DFT results

Task: estimate the DFT-r2SCAN result for HfZrAu2Ge4 in P4mm.
Answer: per-atom electron population of the occupied Hf(5d) states 3.2, DOS-weighted average of E − EF over occupied Hf 5d states -2.71 eV, per-atom electron population of the occupied Zr(4d) states 3.2, DOS-weighted average of E − EF over occupied Zr 4d states -2.38 eV, per-atom electron population of the occupied Au(5d) states 9.6 and DOS-weighted average of E − EF over occupied Au 5d states -5.01 eV

Task: estimate the r²SCAN+U result for Li2NiSn3O8 in R-3m.
Answer: per-atom electron population of the occupied O(2p) states 5.1 and mean energy of the filled oxygen 2p states measured from the valence band edge -2.65 eV

Task: estimate the r²SCAN+rVV10 result for Cd(NH3)2F2 in C2/m.
Answer: per-atom electron population of the occupied F(2p) states 5.8 and mean energy of the filled fluorine 2p states measured from the valence band edge -2.28 eV

Q: What does DFT-r2SCAN give for Y3ZrIn4 in P4/mmm?
A: The per-atom electron population of the occupied In(5p) states is 2.2 and the DOS-weighted average of E − EF over occupied In 5p states is -2.42 eV.

Task: estimate the DFT-r2SCAN result for YAg6O8Cl in Fm-3m.
Answer: per-atom electron population of the occupied O(2p) states 4.9 and DOS-weighted average of E − EF over occupied O 2p states -3.97 eV

Q: What does DFT-r2SCAN give for CaCeReH6 in F-43m?
A: The per-atom electron population of the occupied Ce(5d) states is 1.9, the mean energy of the filled cerium 5d states measured from the valence band edge is -3.87 eV, the per-atom electron population of the occupied Ce(4f) states is 1.2, the mean energy of the filled cerium 4f states measured from the valence band edge is -0.26 eV, the per-atom electron population of the occupied Re(5d) states is 6.5 and the mean energy of the filled rhenium 5d states measured from the valence band edge is -2.19 eV.

Q: What does r²SCAN+rVV10 give for C12H10BrNO in P-1?
A: The per-atom electron population of the occupied N(2p) states is 3.5, the mean energy of the filled nitrogen 2p states measured from the valence band edge is -3.28 eV, the per-atom electron population of the occupied Br(4p) states is 5.1 and the mean energy of the filled bromine 4p states measured from the valence band edge is -1.54 eV.

Q: What does r²SCAN+rVV10 give for Tl2AgYBr6 in P21/c?
A: The per-atom electron population of the occupied Tl(6s) states is 2.0, the mean energy of the filled thallium 6s states measured from the valence band edge is -3.40 eV, the per-atom electron population of the occupied Tl(6p) states is 0.8, the per-atom electron population of the occupied Ag(4d) states is 9.9, the mean energy of the filled silver 4d states measured from the valence band edge is -1.90 eV and the per-atom electron population of the occupied Y(4d) states is 1.7.

Q: What does DFT-r2SCAN give for Ag3VO4 in Pmn21?
A: The per-atom electron population of the occupied Ag(4d) states is 9.8, the mean energy of the filled silver 4d states measured from the valence band edge is -2.38 eV, the per-atom electron population of the occupied V(3d) states is 3.0, the mean energy of the filled vanadium 3d states measured from the valence band edge is -4.16 eV, the per-atom electron population of the occupied O(2p) states is 4.9 and the mean energy of the filled oxygen 2p states measured from the valence band edge is -3.65 eV.

Q: What does DFT-r2SCAN give for V4MnRu in P4/mmm?
A: The per-atom electron population of the occupied V(3d) states is 3.9, the DOS-weighted average of E − EF over occupied V 3d states is -1.93 eV, the per-atom electron population of the occupied Mn(3d) states is 5.8, the DOS-weighted average of E − EF over occupied Mn 3d states is -2.37 eV, the per-atom electron population of the occupied Ru(4d) states is 7.3 and the DOS-weighted average of E − EF over occupied Ru 4d states is -3.40 eV.

Task: estimate the r²SCAN+rVV10 result for C7H7IO in Pca21.
Answer: per-atom electron population of the occupied I(5p) states 4.9 and mean energy of the filled iodine 5p states measured from the valence band edge -1.62 eV

Task: estimate the DFT-r2SCAN result for CaLa3Mg2 in P4/mmm.
Answer: per-atom electron population of the occupied La(5d) states 2.7, DOS-weighted average of E − EF over occupied La 5d states -0.92 eV, per-atom electron population of the occupied La(4f) states 0.1 and DOS-weighted average of E − EF over occupied La 4f states -0.56 eV